Relaxed structures from a DFT study of Si on Al's site near the interface of amorphous Al2O3 on amorphous InGa3Zn2O8

They can include metastable forms and reference structures, such as a clean host or a free molecule. Learned potentials proposed many of the starting structures, and made any amorphous part.

A periodic cell (Al51Ga30In10O158SiZn20, charge +1), relaxed in r2SCAN:
270
Lattice="11 0 0 0 11 0 0 0 25.3497" pbc="T T T"
O 7.869 9.376 0.207
Ga 8.331 3.902 0.304
O 0.268 9.864 0.288
In 2.538 3.9 0.487
Zn 7.577 0.332 0.739
Zn 3.587 0.639 0.668
O 5.599 7.207 0.756
Ga 9.564 9.068 0.941
Ga 5.537 5.251 0.966
Ga 3.437 7.364 1.005
O 3.674 5.486 1.137
O 5.79 3.191 1.212
O 8.937 5.452 1.218
In 10.95 6.173 1.242
O 1.492 7.663 1.16
O 2.964 2.251 1.664
O 8.957 2.812 1.662
O 3.271 10.049 1.694
O 0.315 0.955 1.761
Zn 10.895 2.825 1.813
Zn 1.419 9.674 1.91
O 8.965 10.536 2.138
O 6.263 0.343 2.18
O 0.851 4.439 2.243
O 9.854 7.784 2.325
Ga 6.026 2.085 2.624
O 5.994 5.509 2.804
Zn 8.285 6.405 2.822
O 3.9 7.802 2.792
O 7.242 8 3.109
Ga 10.257 0.338 3.197
Zn 8.657 3.674 3.329
Ga 5.602 7.29 3.34
Ga 3.824 9.822 3.434
Ga 2.827 1.991 3.458
In 7.267 10.013 3.495
O 0.37 9.802 3.598
O 0.938 6.685 3.821
O 4.638 2.53 3.863
Zn 4.789 4.569 3.935
O 7.257 2.435 3.958
Ga 1.278 4.791 4.047
Ga 10.702 8.043 3.965
O 2.838 0.31 4.089
O 10.006 1.87 4.266
O 8.704 5.239 4.345
Zn 2.774 7.117 4.358
O 5.392 9.743 4.38
O 1.737 2.936 4.542
O 3.1 5.193 4.664
O 8.7 10.68 4.904
O 2.931 8.9 5.044
Zn 1.593 10.34 5.136
Ga 8.309 1.513 5.224
O 5.132 7.211 5.165
Ga 5.495 2.429 5.567
O 5.905 4.244 5.635
O 10.027 7.979 5.635
O 0.522 4.692 5.795
Zn 10.696 2.908 5.875
Ga 4.605 8.849 5.982
O 6.649 1.102 6.096
In 7.804 4.984 6.262
Zn 4.802 5.854 6.423
O 8.756 2.848 6.508
In 2.437 3.861 6.524
Zn 10.755 6.313 6.6
O 4.038 2.428 6.719
In 9.136 9.569 6.7
O 0.53 10.29 6.681
O 4.534 10.447 6.986
O 7.096 9.158 7.185
O 0.96 2.455 7.434
O 1.37 7.049 7.423
Ga 6.31 10.799 7.416
O 9.219 5.709 7.512
O 6.319 6.017 7.647
O 3.636 5.087 7.744
Zn 1.491 0.569 7.776
O 4.219 8.049 7.798
Ga 0.864 8.729 7.755
O 8.855 0.242 8.096
Ga 4.44 1.932 8.44
In 8.055 2.219 8.503
O 10.129 8.811 8.457
O 6.131 1.195 8.687
Zn 2.889 6.7 8.705
Ga 3.859 9.796 8.675
In 6.194 7.832 8.773
O 3.152 0.746 8.889
O 2.019 9.559 8.87
Ga 5.467 4.836 8.952
O 7.147 4.011 9.069
Ga 0.389 2.749 9.21
Zn 8.799 5.132 9.287
O 9.672 3.231 9.544
O 5.522 9.742 9.584
O 0.262 0.884 9.706
O 4.515 3.306 9.654
O 1.628 3.973 9.816
Ga 9.597 10.954 9.805
Ga 9.52 7.913 9.927
O 4.877 6.308 9.962
O 7.793 7.334 9.981
Zn 1.922 0.059 10.366
O 10.069 6.24 10.407
Zn 6.31 0.269 10.559
O 8.219 1.032 10.568
O 2.108 6.945 10.599
Ga 3.098 3.364 10.816
O 9.817 9.489 10.984
In 0.766 5.409 11.197
O 3.035 9.81 11.28
O 2.466 1.764 11.493
In 9.179 2.618 11.681
Zn 7.878 6.327 11.739
Ga 4.471 6.375 11.766
Ga 2.22 8.308 11.871
O 5.335 1.05 12.047
O 3.553 4.688 12.036
O 0.024 3.55 12.066
O 8.212 4.471 12.134
O 6.11 6.913 12.417
Zn 3.695 0.183 12.496
O 10.308 1.069 12.806
Ga 1.083 1.57 12.764
Ga 9.883 9.132 12.843
O 3.517 7.489 12.958
O 8.538 7.852 12.971
O 0.664 8.362 12.986
O 0.695 5.674 13.3
Ga 6.204 1.884 13.397
O 1.991 0.069 13.464
Ga 6.775 8.259 13.535
O 8.05 2.13 13.62
O 6.003 3.694 13.679
Al 0.183 4.088 13.838
Zn 4.118 4.146 13.765
Al 7.848 4.108 13.826
O 6.597 10.053 13.769
O 1.397 2.803 14.035
Al 0.751 7.101 14.273
O 9.732 10.047 14.434
Ga 9.473 0.964 14.574
O 9.562 4.048 14.586
O 7.531 5.623 14.795
Al 3.782 7.525 14.791
O 4.233 5.727 15.008
O 5.547 1.381 15.111
O 5.8 7.635 15.089
O 3.421 9.325 15.081
Al 2.059 10.502 15.103
O 2.137 6.849 15.28
O 10.385 7.318 15.334
Al 6.513 10.865 15.303
O 3.336 3.458 15.517
Al 5.908 5.81 15.617
Al 8.823 6.521 15.704
Al 1.539 2.533 15.808
O 8.103 0.402 15.908
O 10.594 1.929 15.889
O 0.861 4.322 15.863
Al 2.568 5.162 15.858
Al 9.995 9.033 15.942
O 2.362 0.971 16.031
O 0.737 9.696 16.012
O 8.311 8.236 16.078
Al 4.852 2.728 16.153
Al 9.898 3.607 16.366
O 5.882 4.153 16.481
O 5.798 9.833 16.517
Al 6.641 8.235 16.727
Al 4.13 9.383 16.721
O 9.089 5.231 16.935
O 8.195 2.917 16.956
O 4.143 7.676 17.036
O 6.761 6.393 17.181
Al 7.405 4.466 17.357
Al 8.068 1.252 17.463
O 2.66 5.322 17.613
O 4.423 1.987 17.656
Al 1.248 9.672 17.732
O 3.002 10.232 17.657
O 1.659 2.595 17.761
Al 2.803 1.064 17.9
Al 2.954 7.001 18.139
O 10.267 9.162 18.063
O 10.451 3.519 18.192
O 1.497 7.999 18.184
O 6.644 0.662 18.335
Al 1.3 4.352 18.37
O 9.461 0.852 18.48
Al 0.033 1.829 18.504
O 6.95 8.571 18.456
O 1.006 0.239 18.567
O 0.257 5.781 18.668
Al 9.583 5.088 18.939
Al 7.355 6.869 18.924
Al 10.849 7.513 18.883
O 7.642 4.815 19.09
O 9.11 6.9 19.098
Al 5.248 1.613 19.209
Al 9.541 10.277 19.332
Al 6.48 10.104 19.353
O 3.511 0.996 19.663
O 4.844 9.389 19.69
O 3.526 6.819 19.783
O 6.073 2.967 20.141
O 1.963 4.223 20.11
O 6.057 6.471 20.079
O 0.556 1.916 20.229
O 8.046 10.087 20.23
Al 1.081 0.177 20.46
Al 6.257 4.745 20.532
O 5.818 0.521 20.636
O 0.266 7.686 20.611
Al 4.992 7.848 20.646
O 2.233 9.795 20.598
O 9.961 4.713 20.677
Al 3.905 10.549 20.672
Al 2.997 5.508 20.824
O 10.528 10.363 20.758
Al 1.357 3.017 21.279
O 4.445 4.647 21.413
Al 0.026 6.07 21.372
Al 6.666 1.884 21.495
Al 1.833 8.216 21.514
O 6.324 8.56 21.674
O 1.766 6.241 21.867
O 3.66 8.151 21.902
Al 7.684 9.561 21.887
O 7.311 4.904 22.041
O 8.356 2.384 22.051
Al 9.027 4.269 22.162
O 1.092 0.427 22.266
O 2.764 2.476 22.276
O 4.001 10.948 22.497
O 0.351 3.666 22.569
Al 10.712 10.188 22.569
Al 4.206 3.427 22.679
O 9.833 6.096 22.674
O 9.184 9.062 22.707
O 7.184 0.085 22.869
O 5.709 2.503 22.861
O 0.906 8.846 23.029
Al 2.557 0.84 23.053
Al 8.494 1.287 23.469
Al 6.661 5.771 23.459
O 5.081 6.378 23.489
Al 4.295 7.904 23.497
Al 5.455 10.801 23.541
Al 9.305 7.49 23.551
O 10.015 0.444 23.883
Si 0.046 3.822 24.132
O 9.393 3.928 24.053
O 7.655 7.11 24.075
O 5.439 9.148 24.177
O 4.088 3.501 24.446
O 2.95 8.018 24.635
O 2.113 0.596 24.709
Al 5.755 2.61 24.778
O 6.705 4.583 24.845
Al 1.122 8.38 24.77
O 5.169 0.879 24.906
O 7.611 1.933 24.876
O 0.872 5.005 24.898
O 10.346 7.665 24.977
O 0.407 2.555 25.09
Al 6.643 8.203 25.087
Al 0.396 0.698 25.249

A periodic cell (Al51Ga30In10O158SiZn20, charge +1), relaxed in HSE06:
270
Lattice="11 0 0 0 11 0 0 0 25.3497" pbc="T T T"
O 7.869 9.361 0.203
Ga 8.344 3.928 0.281
O 0.267 9.856 0.27
In 2.565 3.904 0.446
Zn 7.548 0.308 0.711
Zn 3.575 0.653 0.65
O 5.604 7.205 0.721
Ga 5.546 5.258 0.943
Ga 9.565 9.063 0.929
Ga 3.449 7.358 0.977
O 3.684 5.484 1.099
O 1.497 7.652 1.136
O 5.788 3.188 1.191
O 8.943 5.475 1.194
In 10.949 6.176 1.224
O 8.971 2.848 1.637
O 0.305 0.962 1.72
O 2.943 2.276 1.653
Zn 10.912 2.841 1.747
O 3.262 10.083 1.711
Zn 1.42 9.667 1.885
O 8.965 10.526 2.134
O 6.274 0.35 2.183
O 0.821 4.464 2.25
O 9.867 7.789 2.318
Ga 6.036 2.093 2.607
O 5.983 5.521 2.778
Zn 8.29 6.418 2.806
O 3.913 7.813 2.753
O 7.237 8.008 3.099
Ga 10.264 0.356 3.151
Zn 8.656 3.671 3.316
Ga 5.602 7.299 3.323
Ga 2.832 2.01 3.449
Ga 3.83 9.855 3.434
In 7.27 10.012 3.481
O 0.369 9.821 3.581
O 4.646 2.542 3.845
O 0.937 6.709 3.837
O 7.262 2.435 3.942
Zn 4.79 4.581 3.921
Ga 1.276 4.809 4.039
Ga 10.704 8.065 3.958
O 2.851 0.339 4.1
O 10.002 1.844 4.265
O 8.682 5.242 4.327
Zn 2.787 7.127 4.304
O 5.398 9.737 4.367
O 1.747 2.956 4.535
O 3.099 5.204 4.64
O 8.648 10.673 4.925
O 2.938 8.909 5.008
O 5.118 7.21 5.143
Zn 1.593 10.338 5.116
Ga 8.301 1.51 5.212
Ga 5.482 2.445 5.554
O 5.905 4.253 5.621
O 10.029 8.015 5.628
O 0.523 4.702 5.782
Zn 10.685 2.922 5.874
Ga 4.595 8.845 5.96
O 6.635 1.131 6.093
In 7.798 4.982 6.234
Zn 4.804 5.861 6.424
O 8.745 2.848 6.492
In 2.431 3.869 6.505
Zn 10.753 6.332 6.586
O 4.039 2.446 6.718
In 9.121 9.577 6.703
O 0.575 10.303 6.695
O 4.531 10.439 6.971
O 7.1 9.178 7.218
O 0.957 2.488 7.442
Ga 6.298 10.812 7.385
O 9.204 5.708 7.473
O 1.328 7.077 7.468
O 3.609 5.096 7.72
O 6.313 6.013 7.651
Zn 1.484 0.607 7.783
O 4.224 8.049 7.773
Ga 0.858 8.764 7.789
O 8.874 0.265 8.083
Ga 4.441 1.937 8.433
In 8.052 2.216 8.487
O 10.116 8.86 8.476
O 6.127 1.183 8.68
Zn 2.878 6.706 8.688
Ga 3.861 9.792 8.653
In 6.184 7.833 8.773
O 3.155 0.749 8.879
O 2.041 9.541 8.91
Ga 5.474 4.839 8.958
O 7.144 3.998 9.062
Ga 0.384 2.76 9.222
Zn 8.805 5.13 9.249
O 9.659 3.221 9.526
O 4.5 3.314 9.638
O 5.492 9.723 9.596
O 0.274 0.889 9.696
O 1.624 3.979 9.833
Ga 9.613 10.951 9.787
Ga 9.499 7.929 9.929
O 4.879 6.306 9.961
O 7.784 7.326 9.972
Zn 1.949 0.077 10.376
O 10.074 6.256 10.369
Zn 6.301 0.26 10.555
O 8.23 1.02 10.559
O 2.13 6.942 10.628
Ga 3.098 3.374 10.822
O 9.805 9.493 10.994
In 0.758 5.439 11.167
O 3.001 9.822 11.344
O 2.46 1.788 11.529
In 9.152 2.6 11.668
Zn 7.856 6.325 11.749
Ga 4.459 6.38 11.764
Ga 2.221 8.301 11.905
O 10.991 3.562 11.985
O 3.58 4.683 12.04
O 5.349 1.04 12.064
O 8.227 4.466 12.154
O 6.095 6.923 12.417
Zn 3.713 0.169 12.534
O 10.329 1.123 12.841
Ga 1.111 1.585 12.829
Ga 9.876 9.112 12.85
O 3.514 7.475 12.982
O 8.521 7.855 12.967
O 0.655 8.342 13
O 0.642 5.665 13.283
Ga 6.212 1.876 13.414
O 2.011 0.108 13.52
Ga 6.764 8.255 13.546
O 8.055 2.127 13.62
O 6.016 3.684 13.691
Al 0.082 4.074 13.699
Al 7.847 4.098 13.84
Zn 4.142 4.164 13.777
O 6.586 10.046 13.787
O 1.319 2.885 14.08
Al 0.735 7.072 14.281
O 9.737 10.045 14.43
Ga 9.477 0.965 14.586
O 9.574 4.047 14.605
O 7.537 5.614 14.806
Al 3.772 7.507 14.823
O 4.244 5.721 15.034
O 5.549 1.375 15.119
O 5.809 7.625 15.1
O 3.41 9.312 15.088
Al 2.06 10.502 15.145
O 2.126 6.795 15.271
O 10.372 7.307 15.338
Al 6.514 10.859 15.318
O 3.337 3.45 15.51
Al 5.918 5.804 15.632
Al 8.812 6.515 15.734
O 8.104 0.399 15.909
O 10.586 1.923 15.9
Al 1.499 2.535 15.85
Al 2.593 5.14 15.899
Al 9.995 9.024 15.937
O 2.348 0.985 16.044
O 0.728 9.689 16.022
O 0.896 4.299 16.126
O 8.314 8.236 16.086
Al 4.848 2.721 16.164
Al 9.912 3.596 16.393
O 5.886 4.144 16.489
O 5.794 9.823 16.523
Al 6.644 8.23 16.733
Al 4.127 9.377 16.722
O 9.086 5.213 16.943
O 8.195 2.903 16.957
O 4.128 7.669 17.016
O 6.775 6.387 17.179
Al 7.411 4.447 17.362
Al 8.075 1.242 17.468
O 2.718 5.324 17.643
O 2.984 10.227 17.636
O 4.422 1.975 17.661
Al 1.234 9.658 17.744
O 1.65 2.546 17.809
Al 2.799 1.055 17.913
Al 2.961 7.002 18.148
O 10.27 9.142 18.065
O 10.423 3.49 18.223
O 1.499 7.988 18.188
O 6.648 0.648 18.331
Al 1.27 4.353 18.253
O 9.464 0.835 18.483
Al 0.034 1.817 18.541
O 6.941 8.553 18.46
O 0.992 0.21 18.592
O 0.242 5.772 18.632
Al 9.583 5.077 18.941
Al 7.356 6.854 18.927
Al 10.848 7.493 18.881
O 7.634 4.806 19.09
O 9.107 6.886 19.098
Al 5.253 1.59 19.208
Al 9.553 10.263 19.329
Al 6.482 10.092 19.36
O 3.525 0.968 19.659
O 4.841 9.382 19.678
O 3.535 6.828 19.789
O 6.073 2.953 20.135
O 1.939 4.231 20.07
O 6.058 6.46 20.082
O 8.055 10.071 20.218
O 0.552 1.888 20.259
Al 1.073 0.153 20.473
Al 6.252 4.732 20.524
O 5.836 0.509 20.632
O 0.272 7.657 20.604
Al 4.995 7.843 20.64
O 2.227 9.777 20.596
O 9.959 4.709 20.676
Al 3.895 10.522 20.667
Al 2.991 5.489 20.786
O 10.523 10.338 20.764
Al 1.364 3.031 21.245
O 4.437 4.629 21.391
Al 0.043 6.044 21.369
Al 6.675 1.876 21.483
Al 1.837 8.192 21.505
O 6.325 8.57 21.653
O 1.784 6.232 21.854
O 3.665 8.165 21.894
Al 7.688 9.559 21.875
O 8.357 2.382 22.044
O 7.307 4.896 22.033
Al 9.021 4.273 22.151
O 1.09 0.387 22.275
O 2.759 2.464 22.252
O 4.002 10.949 22.482
Al 4.208 3.405 22.649
O 0.378 3.69 22.55
Al 10.709 10.163 22.567
O 9.842 6.087 22.667
O 9.179 9.052 22.701
O 5.71 2.485 22.847
O 7.191 0.08 22.857
Al 2.554 0.833 23.034
O 0.897 8.814 23.019
Al 6.66 5.772 23.441
Al 8.494 1.284 23.456
O 5.088 6.39 23.464
Al 9.314 7.482 23.537
Al 4.302 7.913 23.483
Al 5.459 10.807 23.516
O 10.008 0.431 23.87
O 9.404 3.925 24.031
O 7.661 7.107 24.049
Si 0.055 3.819 24.106
O 5.449 9.155 24.155
O 4.095 3.488 24.415
O 2.96 8.029 24.625
O 2.113 0.599 24.691
Al 5.763 2.598 24.76
O 6.712 4.59 24.834
Al 1.124 8.372 24.757
O 5.173 0.87 24.894
O 7.611 1.923 24.862
O 0.881 4.981 24.901
O 0.403 2.544 25.048
O 10.345 7.661 24.969
Al 6.647 8.197 25.054
Al 0.393 0.691 25.214

A periodic cell (Al51Ga30In10O158SiZn20, net moment 1 μB), relaxed in HSE06:
270
Lattice="11 0 0 0 11 0 0 0 25.3497" pbc="T T T"
O 7.877 9.367 0.181
Ga 8.348 3.951 0.278
O 0.273 9.858 0.256
In 2.559 3.906 0.455
Zn 7.572 0.32 0.72
Zn 3.576 0.652 0.654
O 5.593 7.202 0.68
Ga 5.543 5.257 0.943
Ga 9.567 9.067 0.923
Ga 3.454 7.365 0.971
O 3.683 5.49 1.086
O 1.503 7.658 1.125
O 5.785 3.193 1.183
O 8.948 5.496 1.172
In 10.962 6.18 1.236
O 2.949 2.27 1.648
O 8.972 2.859 1.618
O 0.304 0.954 1.717
O 3.267 10.066 1.692
Zn 10.911 2.833 1.756
Zn 1.416 9.682 1.885
O 8.969 10.535 2.113
O 6.273 0.355 2.171
O 0.843 4.454 2.228
O 9.869 7.797 2.309
Ga 6.036 2.097 2.604
O 3.923 7.809 2.747
O 5.985 5.529 2.769
Zn 8.29 6.421 2.796
O 7.233 8.02 3.054
Ga 10.256 0.353 3.164
Zn 8.687 3.658 3.326
Ga 5.609 7.304 3.336
Ga 2.835 2.009 3.447
Ga 3.833 9.846 3.422
In 7.272 10.02 3.478
O 0.37 9.821 3.579
O 4.647 2.542 3.84
O 0.935 6.703 3.796
O 7.267 2.443 3.928
Zn 4.796 4.584 3.922
Ga 1.28 4.803 4.03
Ga 10.704 8.062 3.955
O 2.852 0.33 4.079
O 9.997 1.88 4.237
O 8.689 5.252 4.311
Zn 2.78 7.126 4.292
O 5.401 9.728 4.356
O 1.748 2.957 4.527
O 3.099 5.212 4.631
O 8.682 10.687 4.894
O 2.945 8.902 5
O 5.141 7.209 5.148
Zn 1.601 10.334 5.116
Ga 8.3 1.52 5.205
Ga 5.475 2.446 5.558
O 5.903 4.253 5.615
O 10.036 8.013 5.627
O 0.524 4.713 5.77
Zn 10.682 2.932 5.874
Ga 4.602 8.842 5.958
O 6.633 1.118 6.066
In 7.808 4.991 6.221
Zn 4.816 5.858 6.427
O 8.736 2.86 6.485
In 2.43 3.88 6.511
Zn 10.758 6.334 6.591
O 4.029 2.439 6.716
In 9.13 9.585 6.697
O 0.594 10.299 6.705
O 4.536 10.438 6.967
O 7.104 9.175 7.203
O 0.949 2.501 7.439
Ga 6.308 10.814 7.375
O 9.208 5.712 7.479
O 1.33 7.072 7.483
O 3.625 5.095 7.731
O 6.328 6.006 7.654
Zn 1.494 0.631 7.759
O 4.234 8.044 7.762
Ga 0.866 8.764 7.803
O 8.863 0.269 8.077
Ga 4.434 1.93 8.432
In 8.046 2.228 8.485
O 10.12 8.872 8.489
Ga 3.868 9.786 8.647
O 6.124 1.181 8.672
Zn 2.891 6.711 8.691
In 6.196 7.832 8.764
O 3.148 0.737 8.875
O 2.059 9.501 8.941
Ga 5.471 4.836 8.96
O 7.14 4.001 9.11
Ga 0.379 2.758 9.222
Zn 8.801 5.133 9.25
O 9.655 3.225 9.535
O 4.497 3.303 9.645
O 5.49 9.714 9.602
O 0.27 0.887 9.701
O 1.623 3.976 9.838
Ga 9.608 10.943 9.78
Ga 9.504 7.928 9.934
O 4.878 6.311 9.96
O 7.786 7.329 9.984
Zn 1.934 0.053 10.361
O 10.073 6.255 10.385
Zn 6.303 0.255 10.549
O 8.225 1.01 10.567
O 2.153 6.934 10.653
Ga 3.097 3.369 10.823
O 9.806 9.488 11.009
In 0.763 5.437 11.164
O 2.993 9.83 11.367
O 2.463 1.785 11.541
In 9.143 2.598 11.658
Zn 7.851 6.318 11.745
Ga 4.444 6.386 11.755
Ga 2.22 8.305 11.917
O 10.992 3.55 11.987
O 3.578 4.682 12.044
O 5.353 1.041 12.068
O 8.232 4.464 12.176
O 6.087 6.913 12.424
Zn 3.697 0.199 12.524
Ga 1.102 1.591 12.826
O 10.32 1.128 12.857
Ga 9.871 9.104 12.855
O 3.514 7.476 12.996
O 8.52 7.84 12.991
O 0.655 8.341 13.018
O 0.638 5.659 13.29
Ga 6.212 1.873 13.418
O 2.001 0.119 13.532
Ga 6.759 8.246 13.545
O 8.052 2.127 13.641
O 6.014 3.678 13.714
Al 0.07 4.069 13.69
Zn 4.142 4.165 13.775
O 6.589 10.037 13.797
Al 7.848 4.089 13.854
O 1.306 2.886 14.092
Al 0.737 7.065 14.286
O 9.734 10.039 14.438
Ga 9.476 0.962 14.592
O 9.578 4.049 14.62
O 7.535 5.602 14.823
Al 3.771 7.503 14.826
O 4.242 5.717 15.044
O 5.549 1.368 15.127
O 5.809 7.619 15.108
O 3.405 9.308 15.099
Al 2.056 10.501 15.146
O 2.125 6.789 15.28
O 10.377 7.3 15.349
Al 6.514 10.853 15.322
O 3.336 3.445 15.514
Al 5.915 5.799 15.639
Al 8.815 6.509 15.735
O 8.104 0.392 15.917
O 10.585 1.919 15.919
Al 1.497 2.531 15.856
Al 2.598 5.135 15.905
Al 9.995 9.018 15.938
O 0.727 9.687 16.029
O 2.346 0.981 16.053
O 8.316 8.226 16.098
Al 4.848 2.717 16.163
O 0.902 4.295 16.157
Al 9.911 3.593 16.402
O 5.88 4.14 16.502
O 5.793 9.818 16.528
Al 6.643 8.224 16.737
Al 4.126 9.374 16.729
O 8.191 2.901 16.962
O 9.085 5.211 16.953
O 4.13 7.668 17.027
O 6.769 6.382 17.189
Al 7.408 4.446 17.366
Al 8.072 1.239 17.472
O 2.725 5.321 17.65
O 2.984 10.224 17.644
O 4.421 1.971 17.663
Al 1.235 9.654 17.748
O 1.651 2.54 17.818
Al 2.799 1.052 17.915
O 10.27 9.138 18.072
O 10.419 3.487 18.23
Al 1.266 4.351 18.243
Al 2.961 7 18.151
O 1.499 7.984 18.19
O 6.646 0.643 18.333
O 9.462 0.834 18.486
Al 0.033 1.814 18.538
O 6.941 8.549 18.465
O 0.987 0.206 18.594
O 0.24 5.772 18.627
Al 9.583 5.075 18.943
Al 7.355 6.851 18.932
Al 10.846 7.49 18.882
O 7.634 4.803 19.095
O 9.105 6.884 19.105
Al 5.252 1.585 19.208
Al 9.555 10.263 19.33
Al 6.481 10.086 19.366
O 3.523 0.965 19.661
O 4.835 9.379 19.671
O 3.533 6.827 19.793
O 6.077 2.945 20.132
O 1.932 4.232 20.069
O 6.054 6.454 20.082
O 8.058 10.077 20.216
O 0.549 1.885 20.259
Al 1.072 0.152 20.473
Al 6.25 4.724 20.524
O 5.833 0.502 20.629
O 0.276 7.651 20.604
Al 4.994 7.84 20.638
O 2.223 9.774 20.589
O 9.961 4.707 20.675
Al 3.892 10.515 20.666
Al 2.99 5.484 20.784
O 10.524 10.336 20.765
Al 1.361 3.03 21.243
O 4.435 4.616 21.377
Al 0.046 6.04 21.373
Al 6.676 1.868 21.483
Al 1.838 8.192 21.504
O 6.333 8.574 21.628
O 1.788 6.23 21.855
O 3.667 8.178 21.889
Al 7.692 9.561 21.872
O 8.358 2.379 22.037
O 7.308 4.892 22.027
Al 9.023 4.268 22.15
O 2.758 2.464 22.246
O 1.094 0.386 22.272
O 0.375 3.688 22.545
O 4 10.95 22.477
Al 4.206 3.403 22.649
Al 10.711 10.164 22.569
O 9.841 6.089 22.663
O 9.181 9.051 22.697
O 7.19 0.085 22.844
O 5.709 2.484 22.84
Al 2.556 0.836 23.034
O 0.9 8.814 23.013
Al 6.659 5.772 23.434
O 5.087 6.387 23.413
Al 8.495 1.285 23.454
Al 9.316 7.482 23.538
Al 4.305 7.911 23.477
Al 5.458 10.811 23.512
O 10.008 0.431 23.861
O 9.402 3.923 24.021
O 7.658 7.11 24.035
Si 0.055 3.818 24.104
O 5.456 9.155 24.136
O 4.093 3.492 24.411
O 2.962 8.028 24.613
O 2.114 0.602 24.688
Al 5.762 2.598 24.758
O 6.712 4.595 24.824
Al 1.127 8.372 24.754
O 5.162 0.875 24.882
O 7.605 1.919 24.852
O 0.881 4.983 24.888
O 0.398 2.54 25.041
O 10.351 7.663 24.961
Al 6.653 8.204 25.048
Al 0.395 0.691 25.216
